Relaxed structures from a DFT study of these cases:
- an O vacancy with added 2 H near the interface of monoclinic HfO2(001) on amorphous SiO2
- an O vacancy near the interface of monoclinic HfO2(001) on amorphous SiO2

They can include metastable forms and reference structures, such as a clean host or a free molecule. Learned potentials proposed many of the starting structures, and made any amorphous part.

A periodic cell (H2Hf50O177Si39, charge +2), relaxed in r2SCAN:
268
Lattice="11.4649 0 0 0.1224 11.5557 0 0 0 26.6217" pbc="T T T"
O 0.529 4.098 0.037
O 10.49 1.861 0.092
O 2.887 8.662 0.073
O 7.948 8.861 0.091
O 3.446 11.342 0.071
O 1.189 6.747 0.219
O 6.157 4.178 0.278
O 2.79 2.316 0.503
O 9.651 5.326 0.511
O 0.598 9.33 0.498
O 7.459 0.286 0.605
Hf 5.69 11.425 0.632
O 5.478 7.032 0.741
Hf 3.565 6.805 0.925
Hf 10.007 9.039 0.955
Hf 0.787 2.26 1.193
Hf 7.766 4.523 1.208
Hf 4.729 3.215 1.347
Hf 9.134 0.809 1.378
Hf 2.413 10.124 1.519
Hf 0.137 5.602 1.557
Hf 6.838 8.025 1.647
O 3.617 4.926 1.741
O 1.191 0.334 1.761
O 8.319 2.72 1.799
O 5.862 9.763 1.873
O 10.649 7.384 2.001
O 5.485 1.485 2.35
O 7.762 6.201 2.439
O 10.147 10.721 2.409
O 0.925 3.801 2.526
O 3.3 8.387 2.555
O 10.828 1.778 2.733
O 8.627 8.704 2.718
O 6.309 4.064 2.799
O 1.676 6.302 2.821
O 3.858 11 2.766
O 3.561 2.887 3.222
O 10.328 5.139 3.217
O 8.148 0.586 3.269
O 1.258 9.765 3.268
O 5.906 7.622 3.48
Hf 0.232 0.031 3.631
Hf 7.159 2.329 3.642
Hf 2.641 4.653 3.663
Hf 9.513 7 3.684
Hf 4.851 9.386 3.711
Hf 3.993 1.087 3.992
Hf 10.879 3.385 4.121
Hf 6.337 5.729 4.128
Hf 1.783 7.961 4.098
Hf 8.698 10.34 4.075
O 1.952 0.838 4.389
O 6.681 10.065 4.449
O 8.875 3.053 4.508
O 4.336 5.448 4.451
O 11.239 7.586 4.575
O 5.884 1.353 5.022
O 1.324 3.667 5.084
O 8.231 5.968 5.092
O 3.661 8.283 5.143
O 10.577 10.577 5.064
O 11.165 1.502 5.348
O 4.39 10.754 5.335
O 6.618 3.828 5.355
O 2.076 6.114 5.406
O 8.971 8.432 5.381
O 3.617 2.065 5.904
O 10.517 4.451 5.93
O 1.387 8.994 5.928
O 8.312 11.365 5.92
O 5.977 6.648 6.036
Hf 1.618 1.776 6.249
Hf 6.312 11.009 6.248
Hf 8.507 4.104 6.296
Hf 3.948 6.416 6.332
Hf 10.878 8.672 6.323
Hf 9.934 0.451 6.703
Hf 5.344 2.8 6.663
Hf 0.792 5.102 6.74
Hf 7.711 7.406 6.746
Hf 3.131 9.688 6.707
O 2.106 11.454 7.001
O 4.368 4.575 7.086
O 6.761 9.199 7.115
O 9.053 2.301 7.172
O 11.361 6.918 7.263
O 6.266 1.102 7.647
O 1.66 3.405 7.684
O 8.591 5.725 7.726
O 10.914 10.316 7.685
O 4.03 8.01 7.757
O 7.053 3.678 7.943
O 4.811 10.577 7.913
O 0.121 1.323 7.986
O 2.459 5.976 8.029
O 9.376 8.252 8.077
O 8.849 0.113 8.546
O 4.348 2.504 8.523
O 2.044 9.347 8.539
O 11.133 4.739 8.596
O 6.685 7.122 8.659
Hf 1.128 11.143 8.842
Hf 7.954 1.929 8.88
Hf 3.355 4.272 8.911
Hf 5.684 8.876 8.924
Hf 10.286 6.583 9.039
Hf 4.808 0.654 9.201
Hf 0.163 2.941 9.328
Hf 7.12 5.279 9.317
Hf 2.529 7.577 9.438
Hf 9.387 9.87 9.378
O 2.761 0.402 9.51
O 5.128 5.017 9.763
O 7.409 9.591 9.794
O 9.648 2.408 9.988
O 0.551 7.092 10.017
O 2.022 3.246 10.237
O 6.671 0.887 10.264
O 8.975 5.482 10.312
O 11.291 10.18 10.277
O 4.436 7.823 10.373
O 7.327 3.417 10.482
O 5.119 10.298 10.538
O 0.508 1.084 10.645
O 2.876 5.64 10.616
O 9.754 7.998 10.845
O 4.423 1.677 10.991
O 11.244 3.946 11.208
O 2.102 8.798 11.15
O 9.009 11.019 11.221
Hf 2.484 1.324 11.324
Hf 9.204 3.859 11.456
O 6.785 6.231 11.496
Hf 4.792 5.993 11.551
Hf 7.021 10.522 11.639
Hf 6.192 2.272 11.768
Hf 0.197 8.194 11.803
Hf 10.81 11.52 11.767
Hf 3.81 9.519 11.926
Hf 1.55 4.624 11.963
O 2.781 11.175 12.184
O 5.125 3.973 12.393
Hf 8.408 7.134 12.456
O 7.522 8.881 12.493
O 1.544 6.77 12.623
O 2.578 2.926 12.749
O 7.174 0.675 12.929
O 7.858 3.003 12.943
O 4.048 7.648 12.945
O 11.16 9.941 12.905
O 9.392 5.04 13.048
O 5.27 10.659 13.103
O 3.382 5.257 13.247
O 10.573 7.123 13.287
O 9.684 1.266 13.374
O 4.894 1.84 13.509
Si 3.995 3.391 13.479
O 0.5 0.454 13.584
O 0.477 4.708 13.622
Si 2.836 6.764 13.61
Si 8.128 1.664 13.799
H 1.113 1.043 14.046
H 10.387 1.354 14.038
Si 10.639 5.582 13.969
Si 4.867 0.298 14.185
O 1.682 9.317 14.164
O 8.002 6.873 14.371
Si 0.479 10.492 14.455
O 3.402 0.165 14.816
O 3.8 3.507 15.044
O 2.577 7.11 15.158
O 5.887 0.274 15.432
O 7.961 1.733 15.384
O 10.46 5.333 15.554
Si 2.013 8.566 15.612
O 9.417 8.528 15.769
O 1.245 11.297 15.799
Si 8.235 7.411 15.871
Si 10.707 9.427 16.118
Si 2.809 11.131 16.151
Si 6.65 1.374 16.345
O 3.099 9.532 16.318
O 6.843 7.977 16.42
O 0.61 8.509 16.402
Si 4.41 3.579 16.529
O 5.791 2.724 16.556
O 4.642 5.14 16.801
O 8.693 6.336 17.017
Si 10.119 5.586 17.134
O 3.22 0.347 17.44
O 10.347 10.291 17.428
O 3.287 2.987 17.512
O 4.533 7.67 17.56
O 11.299 6.501 17.749
O 7.057 0.749 17.755
Si 6.013 8.319 17.753
Si 4.064 6.161 17.923
O 6.132 9.915 17.875
O 2.46 6.059 18.01
O 10.036 4.328 18.18
Si 2.938 1.655 18.355
Si 6.953 11.009 18.736
O 1.385 1.654 18.755
Si 1.06 6.292 18.79
Si 10.047 10.498 19.005
O 6.57 7.686 19.147
O 8.433 10.549 19.218
O 4.799 5.72 19.291
O 10.65 0.299 19.468
O 3.954 1.607 19.587
Si 10.685 4.226 19.705
O 0.647 5.005 19.679
O 1.25 7.595 19.7
Si 0.298 1.367 19.928
O 10.704 9.292 19.865
Si 6.046 6.441 20.036
O 5.972 11.31 19.975
O 10.941 2.72 20.179
O 7.281 5.44 20.266
Si 0.659 8.84 20.511
O 1.774 10.032 20.46
Si 4.777 0.739 20.672
O 9.727 4.878 20.834
O 1.122 0.888 21.25
O 5.729 1.748 21.476
Si 8.263 5.009 21.48
O 5.444 6.861 21.489
O 3.761 11.499 21.537
Si 2.171 11.144 21.593
O 5.19 4.231 21.98
O 7.709 3.58 22.072
O 0.447 8.443 22.069
Si 6.203 3.015 22.329
Si 5.013 5.734 22.567
O 8.253 6.174 22.637
O 1.729 10.518 23.039
O 3.522 5.86 23.109
Si 0.719 9.281 23.422
O 6.055 2.485 23.866
O 5.981 5.856 23.862
Si 7.389 6.605 23.956
O 10.778 9.8 24.003
O 7.14 8.176 24.226
O 10.134 0.707 24.317
O 11.207 3.009 24.399
O 1.716 4.658 24.354
O 8.278 10.441 24.495
O 3.528 1.446 24.566
Si 3.216 5.18 24.552
O 1.319 8.338 24.588
O 10.731 5.538 24.741
Si 9.806 10.783 24.805
Si 4.812 2.442 24.87
O 4.149 3.903 24.938
Si 0.328 4.372 25.043
Si 11.084 1.634 25.186
O 8.155 6.033 25.277
Si 7.28 9.418 25.265
O 1.124 1.108 25.666
O 3.446 6.226 25.707
O 5.943 10.197 25.699
Si 9.691 6.235 25.752
Si 2.761 1.115 25.955
O 10.146 7.742 26.007
Si 1.386 8.22 26.185
O 5.223 1.839 26.345
O 9.969 10.799 26.432

A periodic cell (H2Hf50O177Si39, charge +2), relaxed in r2SCAN:
268
Lattice="11.4649 0 0 0.1224 11.5557 0 0 0 26.6217" pbc="T T T"
O 0.527 4.084 0.033
O 10.492 1.844 0.088
O 2.88 8.65 0.062
O 7.944 8.846 0.09
O 3.445 11.328 0.07
O 1.183 6.732 0.206
O 6.151 4.169 0.282
O 2.784 2.301 0.5
O 9.646 5.311 0.508
O 0.592 9.314 0.488
O 7.455 0.267 0.607
Hf 5.685 11.411 0.643
O 5.472 7.021 0.73
Hf 3.561 6.793 0.914
Hf 10.001 9.025 0.952
Hf 0.784 2.243 1.194
Hf 7.763 4.505 1.21
Hf 9.13 0.794 1.378
Hf 4.725 3.205 1.359
Hf 2.406 10.108 1.516
Hf 0.131 5.587 1.555
Hf 6.831 8.007 1.647
O 3.609 4.915 1.737
O 1.186 0.318 1.758
O 8.312 2.702 1.798
O 5.856 9.745 1.873
O 10.639 7.366 1.994
O 5.478 1.466 2.357
O 7.753 6.182 2.439
O 10.138 10.702 2.401
O 0.916 3.785 2.524
O 3.292 8.368 2.546
O 10.821 1.759 2.731
O 8.619 8.686 2.714
O 6.301 4.043 2.801
O 1.664 6.285 2.818
O 3.852 10.982 2.764
O 3.55 2.87 3.221
O 10.319 5.121 3.211
O 8.142 0.567 3.269
O 1.25 9.748 3.261
O 5.894 7.6 3.475
Hf 0.222 0.012 3.63
Hf 7.147 2.306 3.647
Hf 2.627 4.637 3.664
Hf 9.502 6.981 3.682
Hf 4.841 9.366 3.712
Hf 3.981 1.069 3.996
Hf 10.867 3.366 4.12
Hf 6.326 5.709 4.131
Hf 1.773 7.945 4.096
Hf 8.685 10.319 4.074
O 1.942 0.815 4.391
O 6.668 10.044 4.449
O 8.863 3.034 4.506
O 4.327 5.422 4.452
O 11.228 7.571 4.566
O 5.873 1.332 5.025
O 1.312 3.648 5.082
O 8.22 5.947 5.093
O 3.649 8.263 5.139
O 10.563 10.559 5.057
O 11.153 1.482 5.346
O 4.378 10.735 5.336
O 6.606 3.805 5.359
O 2.065 6.093 5.402
O 8.956 8.41 5.373
O 3.604 2.048 5.904
O 10.502 4.426 5.925
O 1.374 8.977 5.922
O 8.297 11.339 5.92
O 5.963 6.627 6.034
Hf 1.604 1.756 6.254
Hf 8.493 4.077 6.299
Hf 3.936 6.389 6.331
Hf 10.863 8.649 6.32
Hf 6.297 10.988 6.255
Hf 9.92 0.43 6.702
Hf 5.33 2.777 6.671
Hf 0.778 5.078 6.738
Hf 7.697 7.385 6.747
Hf 3.117 9.669 6.707
O 2.105 11.44 7.011
O 4.36 4.554 7.096
O 6.744 9.174 7.115
O 9.027 2.273 7.166
O 11.334 6.888 7.245
O 6.242 1.078 7.649
O 1.65 3.383 7.685
O 8.577 5.7 7.732
O 10.897 10.293 7.677
O 4.015 7.984 7.753
O 4.793 10.55 7.92
O 0.107 1.3 7.984
O 7.037 3.656 7.951
O 2.448 5.949 8.025
O 9.355 8.23 8.057
O 8.83 0.088 8.543
O 4.325 2.48 8.531
O 2.026 9.322 8.528
O 11.111 4.707 8.578
O 6.676 7.094 8.666
Hf 1.111 11.121 8.847
Hf 7.932 1.902 8.885
Hf 3.339 4.248 8.921
Hf 5.674 8.851 8.929
Hf 10.238 6.537 9.018
Hf 4.77 0.629 9.214
Hf 0.144 2.923 9.333
Hf 7.106 5.246 9.338
Hf 2.528 7.555 9.417
Hf 9.369 9.845 9.369
O 2.732 0.362 9.552
O 5.112 4.991 9.783
O 7.389 9.575 9.798
O 9.635 2.387 9.971
O 0.539 7.039 9.965
O 2.006 3.224 10.244
O 6.632 0.863 10.263
O 8.963 5.412 10.328
O 11.274 10.149 10.267
O 4.42 7.801 10.366
O 7.316 3.37 10.486
O 5.099 10.28 10.543
O 0.483 1.061 10.64
O 2.858 5.629 10.625
O 9.714 7.932 10.784
O 4.376 1.642 11.009
O 2.075 8.782 11.13
O 11.233 3.94 11.207
O 8.987 10.993 11.215
Hf 2.438 1.314 11.373
Hf 9.189 3.783 11.498
O 6.762 6.213 11.511
Hf 4.765 5.985 11.564
Hf 7.013 10.518 11.645
Hf 0.165 8.11 11.707
Hf 6.149 2.259 11.769
Hf 10.787 11.513 11.761
Hf 3.772 9.534 11.912
Hf 1.533 4.615 11.97
O 2.71 11.159 12.232
O 5.066 3.965 12.386
Hf 8.394 7.111 12.452
O 7.522 8.866 12.491
O 1.521 6.793 12.633
O 2.559 2.946 12.757
O 11.011 9.76 12.821
O 7.217 0.703 12.901
O 4.018 7.694 12.948
O 7.683 3.094 12.986
O 9.706 1.649 13.124
O 9.367 4.985 13.074
O 5.247 10.68 13.105
O 10.541 7.074 13.237
O 3.37 5.303 13.285
O 4.848 1.828 13.517
Si 3.971 3.376 13.494
O 0.151 0.365 13.618
O 0.476 4.712 13.628
Si 2.81 6.808 13.621
H 10.527 1.368 13.689
Si 8.16 1.75 13.737
Si 10.62 5.553 13.958
Si 4.839 0.3 14.203
O 1.626 9.52 14.248
Si 0.22 10.409 14.229
O 8.05 6.89 14.391
O 3.395 0.152 14.89
O 3.799 3.51 15.063
O 2.524 7.253 15.145
O 8.044 1.697 15.334
O 5.905 0.302 15.414
O 10.458 5.334 15.551
Si 1.969 8.698 15.642
O 9.39 8.611 15.826
Si 8.259 7.43 15.89
Si 10.684 9.505 16.141
O 1.21 0.074 16.211
Si 6.714 1.399 16.287
Si 2.917 11.235 16.308
O 6.844 7.943 16.43
O 3.045 9.617 16.419
O 5.883 2.776 16.482
Si 4.492 3.62 16.507
O 0.579 8.62 16.452
O 4.696 5.194 16.745
H 0.756 0.399 16.997
O 8.756 6.387 17.047
Si 10.168 5.607 17.132
O 10.364 10.455 17.403
O 3.506 0.402 17.551
O 3.432 3.037 17.573
O 4.561 7.712 17.598
O 7.099 0.785 17.713
O 11.383 6.508 17.698
Si 6.059 8.327 17.777
Si 4.122 6.179 17.904
O 6.232 9.919 17.871
O 2.522 6.062 18.012
O 10.088 4.37 18.206
Si 3.099 1.716 18.429
O 1.51 1.615 18.735
Si 7 11.062 18.713
Si 1.12 6.335 18.769
Si 10.091 10.588 19.004
O 4.879 5.691 19.246
O 6.616 7.687 19.168
O 8.486 10.651 19.238
O 10.75 0.363 19.46
O 1.302 7.666 19.641
O 4.01 1.728 19.736
Si 10.748 4.276 19.724
O 0.687 5.091 19.707
O 10.757 9.354 19.811
Si 0.416 1.409 19.938
O 5.987 11.358 19.926
Si 6.095 6.419 20.031
O 11.084 2.774 20.165
O 7.335 5.427 20.277
O 1.82 10.081 20.449
Si 0.704 8.889 20.478
Si 4.847 0.759 20.728
O 9.775 4.868 20.87
O 1.221 0.93 21.265
Si 8.307 5.012 21.507
O 5.453 6.818 21.472
O 5.849 1.689 21.562
Si 2.235 11.158 21.61
O 3.831 11.485 21.561
O 5.226 4.183 21.975
O 0.473 8.476 22.029
O 7.759 3.59 22.119
Si 6.263 3.003 22.38
Si 5.029 5.69 22.553
O 8.277 6.192 22.645
O 1.759 10.521 23.038
O 3.535 5.814 23.088
Si 0.733 9.286 23.405
O 5.996 5.825 23.845
O 6.09 2.508 23.922
Si 7.39 6.6 23.959
O 10.789 9.806 23.975
O 7.117 8.165 24.229
O 10.128 0.699 24.313
O 1.711 4.659 24.347
O 11.214 2.993 24.394
Si 3.215 5.169 24.545
O 8.283 10.415 24.485
O 3.547 1.436 24.57
O 1.316 8.332 24.572
O 10.722 5.519 24.736
Si 9.808 10.769 24.796
Si 4.821 2.441 24.894
O 4.14 3.893 24.95
Si 0.327 4.36 25.041
Si 11.086 1.619 25.183
O 8.15 6.025 25.28
Si 7.275 9.409 25.267
O 1.127 1.088 25.651
O 3.445 6.231 25.685
O 5.943 10.195 25.698
Si 9.688 6.222 25.751
Si 2.763 1.102 25.952
O 10.144 7.73 25.996
Si 1.379 8.206 26.173
O 5.22 1.83 26.366
O 9.969 10.78 26.42

A periodic cell (H2Hf50O177Si39, charge +2), relaxed in r2SCAN:
268
Lattice="11.4649 0 0 0.1224 11.5557 0 0 0 26.6217" pbc="T T T"
O 0.514 4.076 0.046
O 10.49 1.833 0.101
O 2.872 8.639 0.068
O 7.936 8.836 0.099
O 3.438 11.318 0.074
O 1.169 6.722 0.207
O 6.148 4.163 0.288
O 2.773 2.293 0.499
O 9.64 5.312 0.516
O 0.585 9.306 0.491
O 7.454 0.255 0.617
O 5.463 7.015 0.74
Hf 5.681 11.406 0.659
Hf 3.552 6.787 0.932
Hf 9.993 9.02 0.965
Hf 0.779 2.237 1.209
Hf 7.757 4.5 1.222
Hf 9.124 0.79 1.393
Hf 4.721 3.2 1.37
Hf 2.399 10.101 1.525
Hf 0.124 5.582 1.569
O 3.603 4.907 1.743
Hf 6.822 7.998 1.662
O 1.181 0.312 1.765
O 8.306 2.695 1.802
O 5.848 9.737 1.879
O 10.631 7.362 1.999
O 5.472 1.458 2.361
O 7.745 6.175 2.45
O 10.131 10.695 2.405
O 0.91 3.779 2.534
O 3.284 8.363 2.553
O 10.815 1.751 2.743
O 8.611 8.679 2.725
O 6.292 4.036 2.808
O 1.662 6.281 2.821
O 3.845 10.976 2.77
O 3.542 2.864 3.226
O 10.316 5.119 3.222
O 8.138 0.564 3.28
O 1.242 9.742 3.266
O 5.884 7.595 3.485
Hf 0.216 0.006 3.644
Hf 7.14 2.302 3.659
Hf 2.62 4.631 3.677
Hf 9.496 6.978 3.697
Hf 4.831 9.362 3.725
Hf 3.972 1.063 4.006
Hf 10.861 3.361 4.134
Hf 6.32 5.704 4.144
Hf 1.763 7.941 4.109
Hf 8.675 10.314 4.087
O 1.933 0.808 4.401
O 8.854 3.04 4.503
O 4.32 5.418 4.46
O 6.657 10.041 4.455
O 11.22 7.569 4.573
O 5.864 1.329 5.028
O 1.306 3.647 5.09
O 8.214 5.945 5.103
O 3.64 8.264 5.147
O 10.554 10.559 5.064
O 4.368 10.734 5.345
O 11.148 1.482 5.36
O 6.597 3.801 5.367
O 2.059 6.094 5.407
O 8.949 8.407 5.388
O 3.595 2.046 5.907
O 10.493 4.415 5.936
O 1.363 8.975 5.93
O 8.287 11.325 5.93
O 5.957 6.625 6.044
Hf 1.596 1.748 6.273
Hf 8.484 4.071 6.308
Hf 3.929 6.389 6.341
Hf 10.852 8.642 6.341
Hf 6.286 10.983 6.266
Hf 9.909 0.426 6.713
Hf 5.318 2.775 6.678
Hf 0.769 5.078 6.748
Hf 3.101 9.673 6.722
Hf 7.692 7.383 6.766
O 2.095 11.44 7.028
O 8.992 2.256 7.143
O 4.352 4.554 7.103
O 6.729 9.167 7.123
O 11.317 6.882 7.249
O 6.22 1.075 7.646
O 1.644 3.38 7.691
O 8.572 5.692 7.741
O 10.886 10.29 7.687
O 4.002 7.982 7.763
O 4.781 10.543 7.931
O 0.096 1.294 8.006
O 7.027 3.654 7.964
O 2.439 5.949 8.03
O 9.348 8.229 8.083
O 4.306 2.477 8.532
O 2.006 9.319 8.536
O 8.82 0.091 8.551
O 11.119 4.718 8.582
O 6.674 7.086 8.682
Hf 7.918 1.901 8.89
Hf 3.332 4.248 8.93
Hf 5.673 8.847 8.942
Hf 1.077 11.11 8.884
Hf 10.213 6.522 9.039
Hf 4.749 0.627 9.219
Hf 0.133 2.931 9.34
Hf 7.121 5.235 9.359
Hf 2.519 7.555 9.418
Hf 9.378 9.865 9.4
O 2.703 0.349 9.58
O 5.112 4.987 9.793
O 7.38 9.573 9.807
O 9.627 2.441 9.9
O 0.522 7.051 9.966
O 6.604 0.868 10.251
O 2.003 3.227 10.256
O 8.957 5.39 10.341
O 11.251 10.19 10.296
O 4.409 7.802 10.372
O 7.319 3.352 10.509
O 2.845 5.635 10.625
O 5.085 10.285 10.554
O 0.451 1.095 10.699
O 9.695 7.911 10.813
O 4.35 1.644 11.006
O 2.06 8.798 11.131
O 11.22 3.952 11.211
O 8.966 10.985 11.226
Hf 2.419 1.317 11.387
O 6.755 6.227 11.543
Hf 9.18 3.704 11.558
Hf 4.762 5.989 11.556
Hf 7.008 10.519 11.645
Hf 0.154 8.126 11.691
Hf 6.116 2.267 11.771
Hf 10.59 0.109 11.873
Hf 3.757 9.548 11.915
Hf 1.506 4.62 11.964
O 2.688 11.169 12.276
O 5.024 3.969 12.365
Hf 8.402 7.12 12.457
O 7.504 8.864 12.509
O 1.512 6.799 12.626
O 9.583 1.751 12.765
O 2.517 2.954 12.782
O 10.874 9.746 12.779
O 7.156 0.716 12.877
O 4 7.707 12.958
O 7.567 3.147 13.051
O 9.345 5.013 13.079
O 5.2 10.67 13.139
O 3.359 5.303 13.29
O 10.555 7.098 13.278
O 4.782 1.832 13.507
Si 3.939 3.403 13.487
Si 8.188 1.769 13.624
O 0.465 4.724 13.639
Si 2.8 6.805 13.609
O 0.071 0.278 13.75
Si 10.607 5.561 13.965
Si 0.125 10.282 14.148
Si 4.795 0.319 14.198
O 1.541 9.423 14.217
O 8.138 6.974 14.45
O 3.348 0.183 14.922
O 3.835 3.542 15.065
O 8.112 1.625 15.238
O 2.529 7.227 15.155
O 5.868 0.338 15.405
H 0.863 0.705 15.525
O 10.458 5.332 15.57
Si 1.927 8.65 15.622
Si 8.219 7.393 15.983
Si 10.664 9.401 16.087
Si 6.776 1.415 16.196
O 9.257 8.684 16.176
O 1.123 0.145 16.281
Si 2.853 11.253 16.318
O 5.986 2.818 16.418
O 0.535 8.539 16.447
O 2.913 9.637 16.432
Si 4.574 3.633 16.483
O 6.765 7.817 16.485
O 4.738 5.21 16.765
O 8.744 6.321 17.096
H 11.405 11.207 17.149
Si 10.169 5.558 17.153
O 10.622 10.597 17.356
O 3.424 0.365 17.593
O 7.153 0.781 17.63
O 3.541 3.006 17.551
O 11.368 6.476 17.74
O 4.498 7.729 17.651
Si 6.012 8.313 17.811
O 6.26 9.905 17.828
Si 4.113 6.167 17.919
O 2.513 6.006 18.011
O 10.115 4.319 18.231
Si 3.146 1.733 18.443
Si 7.043 11.068 18.625
O 1.576 1.765 18.821
Si 1.125 6.298 18.785
O 8.572 10.637 19.079
Si 10.17 10.636 19.052
O 6.564 7.717 19.22
O 4.863 5.691 19.267
O 10.837 0.395 19.466
O 1.333 7.645 19.635
O 4.106 1.708 19.714
O 0.694 5.075 19.748
Si 10.75 4.265 19.764
O 10.823 9.355 19.751
O 6.101 11.366 19.891
Si 0.492 1.465 19.991
Si 6.07 6.422 20.064
O 11.083 2.773 20.259
O 7.323 5.443 20.291
O 1.865 10.072 20.433
Si 0.762 8.876 20.473
Si 4.93 0.737 20.707
O 9.762 4.886 20.878
O 1.286 0.913 21.291
Si 8.296 5.027 21.522
O 5.428 6.801 21.505
O 3.904 11.445 21.516
O 5.909 1.664 21.569
Si 2.305 11.134 21.606
O 5.22 4.157 21.979
O 0.484 8.489 22.016
O 7.76 3.6 22.134
Si 6.272 2.992 22.394
Si 5.018 5.658 22.576
O 8.265 6.206 22.656
O 1.829 10.484 23.025
O 3.524 5.786 23.104
Si 0.762 9.286 23.407
O 6.084 2.494 23.93
O 5.997 5.788 23.857
Si 7.375 6.592 23.978
O 10.825 9.837 23.955
O 7.08 8.152 24.247
O 10.107 0.7 24.323
O 11.197 2.987 24.406
O 1.7 4.641 24.362
O 8.299 10.371 24.475
O 3.543 1.422 24.575
Si 3.202 5.152 24.567
O 1.316 8.32 24.573
O 10.714 5.514 24.744
Si 9.815 10.758 24.799
Si 4.815 2.427 24.906
O 4.134 3.879 24.959
Si 0.313 4.351 25.056
Si 11.075 1.611 25.195
O 8.145 6.021 25.289
Si 7.271 9.399 25.278
O 1.119 1.072 25.642
O 3.437 6.219 25.699
O 5.948 10.204 25.699
Si 9.684 6.222 25.761
Si 2.752 1.09 25.957
O 10.138 7.733 25.992
Si 1.372 8.197 26.18
O 5.217 1.822 26.376
O 9.971 10.767 26.419
